Computed values

We ran r2SCAN on a Sb-for-S substitution (Sb<sub>S</sub>) (site 1 of 2) in ordered CuGaS<sub>1.5</sub>Te<sub>0.5</sub> (C2) (sublattice concentration 1/12) and found that its a is 12.35 angstrom, its b is 5.491 angstrom, its c-axis length is 5.533 angstrom, its doped-site bond distance d<sub>avg</sub>, averaged over the 4 nearest neighbours is 2.540 angstrom and its relative change in mean atomic volume is 2.364 %.
We ran PBEsol on a Pb-for-Sb substitution (Pb<sub>Sb</sub>) (next to 2 S) in ordered Sb<sub>2</sub>S<sub>1.5</sub>Te<sub>1.5</sub> (P1) (sublattice concentration 1/12) and found that its a is 7.172 angstrom, its b is 7.020 angstrom, its c-axis length is 8.300 angstrom, its doped-site bond distance d<sub>avg</sub>, averaged over the 2 nearest neighbours is 2.695 angstrom and its relative change in mean atomic volume is -3.070 %.
We ran PBEsol on ordered In<sub>0.5</sub>Ga<sub>0.5</sub>S<sub>0.5</sub>Se<sub>0.5</sub> (Pmn2<sub>1</sub>) and found that its a is 3.884 angstrom, its b is 4.526 angstrom, its c-axis length is 10.34 angstrom, its mass per unit volume is 5.403 g/cc, its mean NN distance is 2.423 angstrom and its shortest interatomic contact is 2.317 angstrom.
When ordered CuGa<sub>0.5</sub>Al<sub>0.5</sub>Te<sub>2</sub> (I-4) is calculated with r2SCAN, the a is 6.041 angstrom and the c-axis length is 12.00 angstrom.
In experiments on LiMgBN2 (tetragonal), the density is 1.81 g/cm³ (X-ray density). When LiMgBN<sub>2</sub> (I-4m2) is calculated with HSE06, the a is 3.770 angstrom, the c-axis length is 8.860 angstrom, the mass per unit volume is 1.848 g/cc, the mean NN distance is 1.633 angstrom and the shortest interatomic contact is 1.334 angstrom.
When ordered In<sub>0.5</sub>Ga<sub>0.5</sub>P (P3m1) is calculated with r2SCAN, the a is 4.001 angstrom, the c-axis length is 6.621 angstrom, the mass per unit volume is 4.460 g/cc, the mean NN distance is 2.413 angstrom and the shortest interatomic contact is 2.362 angstrom.
When HfMoS2Te2 (P-6m2) is calculated with r2SCAN+rVV10, the a is 3.320 angstrom and the c-axis length is 14.06 angstrom.
We ran PBEsol on a Ga-for-Sn substitution (Ga<sub>Sn</sub>) (site 2 of 3) in MgLa<sub>2</sub>Sn<sub>8</sub> (Cmmm) (sublattice concentration 1/24) and found that its a is 6.638 angstrom, its b is 6.656 angstrom, its c-axis length is 13.20 angstrom, its doped-site bond distance d<sub>avg</sub>, averaged over the 12 nearest neighbours is 3.305 angstrom and its relative change in mean atomic volume is -0.775 %.
We ran r2SCAN on a Ca-for-In substitution (Ca<sub>In</sub>) in phi-AgIn<sub>2</sub> (I4/mcm) (sublattice concentration 1/16) (remark: doubtful: the k-mesh, or the interpolation on it, may be too coarse) and found that its a is 6.872 angstrom and its c-axis length is 5.760 angstrom.
We ran r2SCAN on Y<sub>2</sub>Mg<sub>3</sub>Si<sub>2</sub> (P-1) and found that its a is 4.236 angstrom, its b is 5.668 angstrom, its c-axis length is 7.005 angstrom, its mass per unit volume is 3.298 g/cc, its mean NN distance is 2.715 angstrom and its avg. NN distance (Si) is 2.398 angstrom.
We ran r2SCAN on a Sb-for-Si substitution (Sb<sub>Si</sub>) (site 2 of 3) in ordered Sn<sub>0.0625</sub>Ge<sub>0.75</sub>Si<sub>0.1875</sub> (P3m1) (sublattice concentration 1/9) and found that its a is 4.038 angstrom, its c-axis length is 26.40 angstrom, its doped-site bond distance d<sub>avg</sub>, averaged over the 4 nearest neighbours is 2.661 angstrom and its relative change in mean atomic volume is 1.579 %.
We ran r2SCAN on As substituting for Si (4-fold site) in SrRuSi3 (I4mm) (1 in 27) and found that its a is 4.258 angstrom, its c-axis length is 10.07 angstrom, its doped-site bond distance d<sub>avg</sub>, averaged over the 4 nearest neighbours is 2.551 angstrom and its relative change in mean atomic volume is 0.637 %.